Relaxed structures from a DFT study of Ga on Hf's site near the interface of amorphous HfO2 on amorphous InGa3Zn2O8

They can include metastable forms and reference structures, such as a clean host or a free molecule. Learned potentials proposed many of the starting structures, and made any amorphous part.

A periodic cell (Ga31Hf39In10O160Zn20, net moment 1 μB), relaxed in HSE06:
260
Lattice="11 0 0 0 11 0 0 0 25.96" pbc="T T T"
O 6.235 8.443 0.012
Ga 0.858 4.894 0.153
O 0.634 1.365 0.422
Ga 1.785 9.4 0.578
O 4.275 0.006 0.685
O 4.485 5.778 0.738
O 10.258 5.89 0.908
O 0.451 8.147 0.856
O 3.412 8.489 0.921
Zn 4.759 1.908 1.008
In 9.765 2.469 1.138
O 7.724 9.98 1.278
O 1.803 5.547 1.65
Zn 7.301 0.863 1.695
O 7.168 5.887 1.697
Zn 7.063 8.005 1.778
In 9.782 9.821 1.834
O 1.041 10.402 1.973
Zn 5.697 4.598 2.062
Ga 4.487 9.793 2.111
Ga 1.403 1.313 2.17
O 3.148 2.05 2.202
O 6.214 2.639 2.152
Ga 0.487 6.803 2.252
O 0.583 3.046 2.422
O 8.993 7.799 2.367
O 9.343 0.871 2.492
Ga 8.871 5.651 2.541
In 3.447 6.784 2.462
O 8.898 3.765 2.561
Zn 2.594 3.871 2.693
O 5.205 8.096 2.86
O 5.777 0.065 2.98
O 1.704 7.87 3.138
O 4.212 4.922 3.358
O 10.577 5.819 3.533
O 3.338 10.188 3.496
Zn 7.541 2.906 3.618
Zn 4.051 1.033 3.718
Ga 1.502 9.672 3.74
Ga 0.136 4.096 3.903
O 10.284 9.65 3.983
O 1.164 0.773 4.099
O 8.175 6.06 4.314
In 10.078 0.8 4.516
In 9.029 7.973 4.505
Ga 6.737 10.664 4.472
O 1.875 4.308 4.562
Ga 5.433 7.885 4.711
O 7.076 8.898 4.685
O 3.466 6.908 4.866
O 8.021 0.961 4.958
O 10.223 2.979 5.042
O 6.602 3.575 5.107
Ga 3.452 5.061 5.149
O 3.679 1.99 5.284
Ga 7.21 5.201 5.575
O 1.594 9.305 5.585
O 5.889 6.449 5.72
O 5.853 0.251 5.972
In 1.899 1.281 6.025
Ga 2.743 8.027 6.11
Zn 5.069 2.916 6.186
O 4.552 8.699 6.326
O 9.711 7.909 6.458
O 10.796 0.338 6.565
Zn 10.996 9.329 6.681
Ga 7.446 1.103 6.771
Ga 10.416 3.403 6.812
O 4.064 4.545 6.822
Ga 4.718 10.384 7.095
O 1.033 2.662 7.314
O 7.934 5.179 7.293
O 10.518 5.153 7.279
O 3.01 0.021 7.377
Zn 5.629 7.244 7.415
O 6.321 2.316 7.585
O 9.081 2.326 7.604
Ga 9.107 6.613 7.618
O 2.022 7.425 7.682
O 8.301 10.765 7.796
Ga 9.915 0.638 8.214
O 7.389 7.643 8.217
Zn 0.902 5.899 8.262
O 5.773 10.377 8.581
In 7.672 3.602 8.722
O 0.381 9.823 8.658
Ga 4.188 4.678 8.753
Ga 7.432 9.407 8.838
O 4.523 6.672 8.89
Ga 2.175 10.359 8.887
Zn 1.749 2.673 9.022
O 3.749 2.881 9.123
Zn 5.506 1.502 9.175
O 10.173 6.9 9.213
Ga 2.824 7.399 9.414
O 5.978 4.635 9.517
O 3.432 9.184 9.534
O 2.349 5.469 9.567
O 1.948 0.792 9.971
Ga 10.699 8.701 10.009
O 9.921 0.986 10.051
O 7.174 2.05 10.133
O 8.916 9.344 10.124
In 6.331 6.612 10.159
O 8.797 4.168 10.498
O 6.387 8.802 10.461
O 1.327 7.842 10.575
Ga 4.836 9.861 10.641
O 4.817 0.673 10.732
Ga 9.531 5.86 10.684
O 1.091 3.171 10.751
Ga 8.312 0.902 11
In 3.357 2.028 11.141
Zn 0.512 0.475 11.173
O 8.139 6.879 11.163
Ga 1.829 4.843 11.376
Zn 7.294 3.418 11.705
O 3.5 4.036 11.675
O 10.965 5.346 11.67
Ga 7.904 8.815 11.662
O 0.087 9.608 11.822
O 5.202 6.525 11.888
In 10.344 3.093 12.075
O 7.608 10.685 12.182
O 4.44 9.308 12.335
O 8.473 2.02 12.511
Ga 1.145 8.05 12.47
Ga 4.79 4.927 12.56
O 2.081 6.335 12.777
O 2.969 1.065 12.917
O 0.16 1.279 12.921
O 6.041 3.703 13.08
Zn 5.653 8.002 13.109
O 1.224 3.757 13.332
O 10.595 7.432 13.397
O 7.551 8.259 13.353
Zn 10.417 10.429 13.446
Zn 3.455 10.264 13.576
O 9.601 4.233 13.724
Hf 0.184 5.517 13.838
O 2.132 8.616 14.028
Hf 7.431 0.763 14.094
Hf 1.812 2.078 14.14
O 4.262 5.209 14.335
Zn 8.972 7.583 14.449
Hf 3.14 6.86 14.639
O 8.911 10.652 14.688
O 4.905 7.826 14.882
O 5.765 1.768 15.031
O 0.356 10.489 15.131
Hf 5.33 3.719 15.212
O 8.578 2.085 15.306
O 1.621 5.655 15.289
O 6.237 10.386 15.25
O 3.141 10.784 15.416
O 3.185 2.905 15.47
O 7.058 4.837 15.595
O 10.05 5.848 15.601
Hf 8.905 4.104 15.691
O 0.737 1.891 15.829
Hf 10.014 0.785 16.076
O 8.064 7.716 16.116
Hf 1.606 9.375 16.126
Hf 6.22 8.572 16.28
Hf 4.802 0.425 16.381
O 2.697 7.587 16.569
O 0.013 8.024 16.747
O 0.027 3.982 16.995
Hf 0.646 6.082 17.009
Hf 1.949 2.957 17.181
O 5.419 3.803 17.216
O 4.747 9.568 17.346
O 5.488 7.062 17.539
O 9.938 10.333 17.511
O 8.471 4.246 17.675
Hf 9.147 8.377 17.748
O 3.589 1.672 17.842
O 9.633 1.81 17.842
Hf 6.805 5.494 17.851
O 7.372 9.365 17.918
O 2.149 10.059 17.874
O 6.051 0.845 18.005
O 2.185 4.83 17.99
Hf 3.679 8.043 18.378
O 1.138 1.755 18.631
O 8.219 6.744 18.712
Hf 10.093 3.616 18.845
Hf 5.424 2.676 18.927
O 10.771 5.741 18.876
O 1.703 7.562 19.062
Hf 10.133 0.424 19.218
Ga 6.776 10.598 19.158
Hf 2.631 0.454 19.318
O 6.087 4.734 19.521
O 3.836 6.382 19.613
O 10.107 8.344 19.561
O 7.06 2.242 19.924
Hf 1.783 5.637 19.89
O 3.534 9.481 19.975
O 0.811 10.701 20.139
O 8.455 10.746 20.051
O 4.538 1.119 20.195
O 0.769 3.902 20.301
O 8.923 4.492 20.268
O 9.952 2.05 20.432
Hf 9.431 6.459 20.441
O 4.212 3.341 20.465
Hf 0.867 8.72 20.538
O 6.197 9.837 20.802
O 2.36 1.549 21.211
Hf 4.722 5.336 21.164
O 0.374 6.756 21.302
Hf 7.617 3.383 21.373
O 8.099 7.711 21.364
Hf 0.594 2.325 21.531
O 2.658 5.611 21.721
Hf 4.451 9.108 21.807
Hf 8.118 9.666 21.794
O 5.273 7.213 21.941
O 10.27 9.492 21.933
O 6.579 4.986 22.038
O 2.332 8.45 22.036
Hf 4.195 2.05 22.16
O 9.051 5.678 22.521
O 6.207 2.236 22.607
O 4.316 10.988 22.578
O 4.191 4.023 22.934
O 8.733 2.778 22.973
Hf 7.192 6.741 22.955
Hf 1.665 6.806 23.05
O 0.516 3.487 23.145
O 0.419 0.965 23.266
O 7.02 8.82 23.386
O 8.67 10.743 23.488
Hf 10.671 10.181 23.747
Hf 9.699 4.338 23.844
O 0.386 8.249 23.961
O 4.218 8.923 24.008
O 3.178 1.711 24.085
O 3.079 6.379 24.42
Hf 7.105 2.275 24.467
O 0.295 5.824 24.475
O 5.765 6.032 24.477
Hf 3.936 10.842 24.595
Hf 1.271 2.184 24.703
O 8.395 6.877 24.743
O 6.105 0.352 24.768
Hf 4.13 4.532 24.822
O 8.024 4.06 24.997
O 1.919 10.338 24.985
Hf 7.489 9.938 25.11
O 5.414 3.064 25.447
Hf 10.201 7.399 25.366
Hf 4.592 7.498 25.372
O 10.677 3.518 25.544
O 2.322 3.847 25.483
O 9.621 9.467 25.486
Zn 7.243 5.613 25.781
O 8.244 1.412 25.933

A periodic cell (Ga31Hf39In10O160Zn20, charge -1), relaxed in HSE06:
260
Lattice="11 0 0 0 11 0 0 0 25.96" pbc="T T T"
O 6.224 8.46 0.019
Ga 0.855 4.898 0.149
O 0.631 1.374 0.425
Ga 1.778 9.409 0.569
O 4.269 0.017 0.681
O 4.482 5.796 0.759
O 10.249 5.898 0.928
O 0.441 8.159 0.868
O 3.403 8.497 0.925
Zn 4.745 1.92 0.988
In 9.753 2.467 1.122
O 7.715 9.989 1.29
Zn 7.287 0.874 1.688
O 1.795 5.549 1.653
O 7.164 5.888 1.7
Zn 7.055 8.006 1.768
In 9.776 9.826 1.831
Zn 5.671 4.611 2.038
O 1.042 10.408 1.975
O 6.196 2.651 2.149
Ga 4.48 9.8 2.1
Ga 1.399 1.32 2.165
O 3.143 2.057 2.203
Ga 0.485 6.807 2.256
O 0.579 3.049 2.428
O 8.981 7.806 2.371
O 9.342 0.878 2.489
Ga 8.872 5.659 2.531
In 3.446 6.789 2.455
O 8.902 3.769 2.558
Zn 2.582 3.878 2.693
O 5.2 8.104 2.867
O 5.774 0.074 2.982
O 1.704 7.87 3.147
O 4.202 4.922 3.367
O 10.575 5.828 3.544
O 3.339 10.194 3.497
Zn 7.522 2.938 3.597
Zn 4.052 1.042 3.71
Ga 1.505 9.676 3.737
Ga 0.126 4.101 3.903
O 10.281 9.653 3.985
O 1.162 0.777 4.104
O 8.173 6.06 4.313
In 10.076 0.805 4.511
In 9.025 7.975 4.504
Ga 6.735 10.664 4.469
O 1.864 4.308 4.572
Ga 5.428 7.884 4.713
O 7.072 8.899 4.697
O 3.465 6.909 4.875
O 8.025 0.947 4.967
O 10.219 2.982 5.047
O 6.608 3.573 5.114
Ga 3.443 5.061 5.151
O 3.681 1.99 5.287
Ga 7.212 5.204 5.577
O 1.594 9.308 5.587
O 5.89 6.45 5.726
O 5.85 0.253 5.971
In 1.899 1.282 6.025
Ga 2.741 8.029 6.114
Zn 5.068 2.918 6.188
O 4.55 8.699 6.332
O 9.713 7.908 6.458
O 10.797 0.34 6.57
Zn 10.994 9.332 6.681
Ga 7.444 1.098 6.771
Ga 10.418 3.406 6.815
O 4.061 4.546 6.824
Ga 4.719 10.385 7.096
O 1.034 2.663 7.318
O 7.939 5.179 7.294
O 10.522 5.155 7.285
O 3.01 0.02 7.379
Zn 5.632 7.246 7.421
O 6.322 2.315 7.587
O 9.084 2.33 7.61
Ga 9.108 6.615 7.623
O 2.024 7.425 7.689
O 8.303 10.767 7.8
Ga 9.914 0.643 8.216
O 7.395 7.645 8.214
Zn 0.903 5.9 8.275
O 5.777 10.377 8.579
In 7.671 3.602 8.727
O 0.386 9.815 8.66
Ga 4.184 4.678 8.756
Ga 7.434 9.406 8.841
O 4.525 6.677 8.896
Ga 2.178 10.358 8.89
Zn 1.75 2.673 9.027
O 3.75 2.88 9.125
Zn 5.509 1.503 9.178
O 10.179 6.899 9.217
Ga 2.826 7.4 9.421
O 5.975 4.639 9.507
O 3.434 9.186 9.544
O 2.354 5.467 9.573
O 1.946 0.793 9.968
Ga 10.703 8.701 10.017
O 9.924 0.983 10.052
O 7.174 2.051 10.139
O 8.919 9.343 10.125
In 6.326 6.609 10.172
O 8.793 4.17 10.496
O 6.391 8.801 10.459
O 1.331 7.837 10.58
O 4.812 0.671 10.726
Ga 9.535 5.856 10.691
Ga 4.841 9.86 10.653
O 1.106 3.168 10.76
Ga 8.315 0.906 11.007
In 3.357 2.031 11.146
Zn 0.515 0.473 11.177
O 8.142 6.879 11.154
Ga 1.838 4.84 11.395
Zn 7.308 3.422 11.722
O 3.515 4.039 11.681
O 10.963 5.333 11.678
Ga 7.909 8.818 11.665
O 0.088 9.604 11.821
O 5.209 6.526 11.907
In 10.359 3.089 12.102
O 7.603 10.688 12.182
O 4.463 9.308 12.347
O 8.487 2.021 12.513
Ga 1.151 8.044 12.476
Ga 4.8 4.925 12.584
O 2.085 6.324 12.78
O 2.97 1.053 12.91
O 0.169 1.269 12.923
O 6.055 3.707 13.091
Zn 5.672 8.002 13.137
O 1.23 3.75 13.34
O 10.6 7.426 13.391
O 7.574 8.248 13.35
Zn 10.427 10.424 13.457
Zn 3.458 10.253 13.584
O 9.611 4.225 13.747
Hf 0.186 5.516 13.855
O 2.142 8.613 14.017
Hf 7.427 0.761 14.111
Hf 1.829 2.068 14.152
O 4.276 5.216 14.355
Zn 8.99 7.586 14.474
Hf 3.145 6.866 14.65
O 8.915 10.655 14.687
O 4.909 7.832 14.9
O 5.766 1.776 15.04
O 0.356 10.486 15.142
O 6.241 10.382 15.248
O 8.579 2.085 15.315
Hf 5.331 3.722 15.257
O 1.618 5.666 15.3
O 3.129 10.792 15.409
O 3.189 2.918 15.452
O 7.065 4.822 15.634
O 10.04 5.87 15.603
Hf 8.924 4.104 15.726
O 0.738 1.893 15.829
Hf 10.015 0.785 16.084
O 8.071 7.763 16.124
Hf 1.612 9.388 16.156
Hf 6.218 8.578 16.32
Hf 4.801 0.429 16.389
O 2.695 7.591 16.569
O 0.007 8.038 16.763
O 0.015 3.998 16.982
Hf 0.65 6.109 17.033
Hf 1.945 2.967 17.18
O 5.383 3.812 17.258
O 4.729 9.567 17.358
O 9.918 10.339 17.516
O 5.5 7.047 17.553
O 8.478 4.236 17.704
O 3.578 1.667 17.788
O 9.66 1.812 17.846
Hf 9.122 8.395 17.777
Hf 6.801 5.457 17.899
O 2.134 10.081 17.887
O 6.063 0.856 17.959
O 2.182 4.832 17.995
O 7.342 9.374 17.969
Hf 3.682 8.021 18.389
O 1.164 1.822 18.656
O 8.225 6.741 18.722
Hf 10.117 3.616 18.859
O 10.777 5.73 18.885
Hf 5.326 2.624 18.976
O 1.7 7.519 19.027
Hf 10.126 0.414 19.232
Ga 6.715 10.653 19.202
Hf 2.682 0.496 19.354
O 6.15 4.694 19.587
O 3.854 6.384 19.626
O 10.128 8.354 19.566
O 7 2.193 19.936
Hf 1.803 5.617 19.909
O 3.461 9.404 19.989
O 4.506 1.044 20.138
O 0.81 10.712 20.137
O 8.439 10.755 20.056
O 0.755 3.918 20.344
O 8.942 4.492 20.288
O 9.934 2.051 20.424
O 4.132 3.476 20.446
Hf 9.45 6.467 20.452
Hf 0.923 8.732 20.505
O 6.204 9.797 20.823
O 2.305 1.555 21.233
Hf 4.724 5.331 21.192
Hf 7.578 3.393 21.328
O 0.394 6.772 21.293
O 8.103 7.713 21.365
Hf 0.553 2.33 21.552
O 2.664 5.651 21.745
Hf 4.446 9.109 21.799
Hf 8.119 9.666 21.792
O 10.272 9.505 21.931
Hf 4.185 2.019 22.007
O 5.285 7.237 21.976
O 6.586 4.994 22.078
O 2.304 8.476 22.073
O 9.078 5.717 22.534
O 6.19 2.244 22.588
O 4.293 10.983 22.563
O 8.714 2.808 22.942
O 4.19 4.011 22.919
Hf 7.195 6.754 22.96
Hf 1.649 6.827 23.057
O 0.506 3.501 23.163
O 0.391 0.98 23.279
O 7.053 8.823 23.413
O 8.665 10.762 23.49
Hf 10.659 10.187 23.741
Hf 9.684 4.344 23.84
O 0.361 8.255 23.977
O 4.218 8.935 24.012
O 3.165 1.715 24.068
Hf 7.084 2.28 24.432
O 3.067 6.385 24.433
O 0.287 5.836 24.494
O 5.753 6.031 24.491
Hf 3.93 10.869 24.571
Hf 1.279 2.189 24.698
O 6.091 0.365 24.754
Hf 4.121 4.528 24.781
O 8.385 6.86 24.766
O 8.018 4.048 25.002
O 1.909 10.347 24.98
Hf 7.484 9.961 25.115
O 5.409 3.076 25.443
Hf 10.184 7.403 25.377
Hf 4.585 7.506 25.365
O 2.321 3.852 25.487
O 9.607 9.475 25.494
O 10.667 3.53 25.55
Zn 7.226 5.595 25.783
O 8.223 1.406 25.923

A periodic cell (Ga31Hf39In10O160Zn20, charge +1), relaxed in HSE06:
260
Lattice="11 0 0 0 11 0 0 0 25.96" pbc="T T T"
O 6.31 8.39 0.004
Ga 0.844 4.876 0.219
O 0.602 1.343 0.391
Ga 1.796 9.354 0.575
O 4.264 0.007 0.679
O 4.493 5.768 0.739
O 0.593 7.989 0.772
O 3.449 8.484 0.925
Zn 4.725 1.912 1.014
O 10.241 5.851 0.962
In 9.699 2.453 1.109
O 7.678 9.976 1.331
Zn 7.247 0.868 1.718
O 1.808 5.516 1.707
O 7.168 5.889 1.729
Zn 7.075 7.99 1.803
In 9.748 9.857 1.857
O 0.984 10.36 1.937
Ga 1.365 1.306 2.138
Zn 5.7 4.595 2.116
Ga 4.479 9.794 2.11
O 3.115 2.038 2.191
O 6.196 2.631 2.155
Ga 0.482 6.787 2.28
O 9.051 7.819 2.34
O 0.552 3.038 2.396
O 9.308 0.888 2.487
Ga 8.879 5.615 2.549
In 3.438 6.786 2.468
O 8.864 3.736 2.559
Zn 2.6 3.853 2.71
O 5.203 8.098 2.864
O 5.744 0.068 2.996
O 1.681 7.879 3.15
O 4.207 4.924 3.372
O 3.303 10.191 3.468
Zn 7.533 2.873 3.643
O 10.571 5.801 3.562
Zn 4.018 1.026 3.711
Ga 1.473 9.684 3.731
Ga 0.145 4.079 3.894
O 10.267 9.679 4
O 1.147 0.776 4.067
O 8.165 6.083 4.301
In 10.066 0.823 4.513
In 9.038 7.981 4.493
Ga 6.729 10.675 4.474
O 1.876 4.275 4.576
Ga 5.44 7.9 4.705
O 7.085 8.911 4.673
O 8.003 0.998 4.939
O 3.448 6.913 4.862
O 10.221 2.982 5.042
O 6.586 3.599 5.101
Ga 3.437 5.071 5.155
O 3.672 1.988 5.278
Ga 7.204 5.221 5.566
O 1.594 9.339 5.581
O 5.88 6.464 5.715
O 5.859 0.269 5.976
In 1.884 1.298 6.008
Ga 2.736 8.05 6.091
Zn 5.056 2.929 6.174
O 4.548 8.724 6.307
O 9.719 7.928 6.445
O 10.793 0.361 6.55
Zn 10.994 9.354 6.67
Ga 7.445 1.137 6.761
Ga 10.419 3.422 6.808
O 4.055 4.555 6.823
Ga 4.708 10.408 7.085
O 1.024 2.666 7.32
O 7.931 5.206 7.286
O 10.516 5.169 7.282
O 3.008 0.057 7.372
Zn 5.629 7.279 7.4
O 6.317 2.347 7.578
O 9.074 2.349 7.593
Ga 9.115 6.633 7.601
O 2.021 7.45 7.668
O 8.303 10.796 7.782
Ga 9.92 0.666 8.201
Zn 0.907 5.924 8.247
O 7.394 7.672 8.198
O 5.766 10.403 8.574
In 7.674 3.631 8.71
Ga 4.19 4.706 8.741
O 0.385 9.872 8.653
Ga 7.438 9.437 8.808
O 4.529 6.698 8.875
Ga 2.178 10.405 8.884
Zn 1.75 2.715 9.025
O 3.748 2.915 9.133
Zn 5.513 1.528 9.159
O 10.179 6.937 9.195
Ga 2.83 7.431 9.39
O 5.977 4.653 9.522
O 3.433 9.218 9.515
O 2.354 5.501 9.561
O 1.97 0.839 9.979
O 9.925 1.025 10.039
Ga 10.718 8.733 9.993
O 7.183 2.078 10.123
In 6.34 6.637 10.129
O 8.937 9.387 10.108
O 6.396 8.83 10.429
O 8.797 4.2 10.502
O 1.34 7.877 10.557
Ga 4.85 9.894 10.596
O 4.843 0.703 10.728
O 1.032 3.238 10.727
Ga 9.527 5.901 10.66
Ga 8.323 0.936 10.989
In 3.39 2.052 11.133
O 8.139 6.92 11.14
Zn 0.508 0.537 11.151
Ga 1.803 4.891 11.361
Ga 7.906 8.857 11.612
Zn 7.276 3.422 11.689
O 3.454 4.051 11.698
O 10.957 5.447 11.674
O 0.153 9.667 11.82
O 5.211 6.534 11.863
In 10.321 3.161 12.053
O 7.599 10.729 12.168
O 4.458 9.349 12.301
Ga 1.211 8.109 12.448
O 8.492 2.049 12.512
Ga 4.787 4.937 12.522
O 2.094 6.385 12.769
O 2.995 1.135 12.945
O 0.194 1.338 12.919
O 5.982 3.649 13.046
Zn 5.655 8.028 13.051
O 1.171 3.849 13.307
O 7.536 8.328 13.297
O 10.653 7.546 13.428
Zn 10.59 10.484 13.481
Zn 3.544 10.352 13.555
O 9.556 4.332 13.688
Hf 0.157 5.61 13.836
O 2.218 8.654 14.012
Hf 7.497 0.739 14.076
Hf 1.801 2.189 14.093
O 4.283 5.212 14.304
Zn 9.039 7.917 14.361
Hf 3.178 6.856 14.615
O 9.021 10.671 14.639
O 4.982 7.813 14.849
O 5.815 1.69 15.021
Hf 5.258 3.627 15.141
O 0.413 10.486 15.248
O 8.643 2.1 15.297
O 1.645 5.676 15.258
O 3.2 2.947 15.434
O 6.428 10.32 15.391
O 3.341 10.714 15.444
Hf 8.881 4.152 15.627
O 6.989 4.777 15.571
O 10.085 5.853 15.645
O 0.761 1.915 15.791
O 8.217 7.978 16.047
Hf 10.041 0.81 16.094
Hf 1.812 9.413 16.082
Hf 6.248 8.406 16.282
Hf 5.005 0.329 16.47
O 2.796 7.581 16.557
O 0.187 8.036 16.726
O 0.061 3.968 17.012
Hf 0.724 6.049 17.006
Hf 1.958 2.941 17.182
O 5.349 3.724 17.183
O 5.437 6.865 17.406
O 4.957 9.454 17.443
O 9.713 10.324 17.528
O 8.475 4.338 17.625
Hf 9.428 8.344 17.669
O 3.611 1.684 17.845
Hf 6.643 5.29 17.753
O 9.63 1.796 17.876
O 2.328 10.031 17.869
O 2.197 4.826 18.011
O 6.098 0.827 18.087
Hf 3.694 8.027 18.41
O 7.438 8.282 18.471
O 1.18 1.78 18.614
O 8.003 6.927 18.558
Hf 10.076 3.636 18.814
O 10.672 5.806 18.81
Hf 5.216 2.688 18.973
O 1.704 7.525 19.053
Hf 9.988 0.391 19.287
Hf 2.662 0.472 19.345
O 6.05 4.62 19.507
O 3.859 6.39 19.64
O 10.114 8.33 19.582
Ga 6.43 0.268 19.864
Hf 1.795 5.633 19.915
O 6.909 2.144 20.027
O 3.452 9.401 20.044
O 0.76 10.671 20.013
O 8.312 10.764 20.122
O 4.572 1.004 20.19
O 8.815 4.523 20.161
O 0.664 3.954 20.288
O 9.878 2.063 20.449
O 4.047 3.457 20.462
Hf 9.482 6.434 20.502
Hf 0.919 8.735 20.553
O 6.186 9.897 21.132
O 2.27 1.576 21.192
Hf 4.692 5.321 21.21
O 0.378 6.741 21.294
O 8.083 7.644 21.329
Hf 7.621 3.384 21.387
Hf 0.519 2.374 21.56
O 2.637 5.632 21.742
Hf 8.155 9.588 21.84
Hf 4.386 9.083 21.883
O 10.316 9.52 21.919
O 6.566 4.947 22.034
O 5.287 7.214 22.003
Hf 4.123 2.036 22.087
O 2.268 8.447 22.122
O 9.079 5.602 22.42
O 6.154 2.22 22.581
O 4.138 10.983 22.573
O 4.171 4.018 22.937
O 8.664 2.839 23.015
Hf 7.212 6.684 22.962
Hf 1.626 6.778 23.108
O 0.434 3.53 23.163
O 0.395 0.979 23.254
O 7.258 8.683 23.519
O 8.703 10.727 23.511
Hf 10.689 10.175 23.772
O 0.279 8.199 23.939
Hf 9.602 4.421 23.969
O 4.27 8.935 24.037
O 3.125 1.732 24.08
Hf 7.042 2.217 24.449
O 3.097 6.394 24.419
O 0.303 5.81 24.536
O 5.788 5.989 24.485
Hf 3.883 10.862 24.59
O 6.052 0.307 24.696
Hf 1.227 2.221 24.691
O 8.527 6.465 24.688
Hf 4.107 4.516 24.828
O 1.878 10.273 24.961
O 7.997 3.908 25.154
Hf 7.501 9.986 25.169
O 5.371 3.026 25.435
Hf 10.181 7.379 25.416
Hf 4.637 7.484 25.385
O 2.299 3.856 25.498
O 9.62 9.42 25.548
O 10.652 3.516 25.568
Zn 7.184 5.501 25.833
O 8.183 1.26 25.894
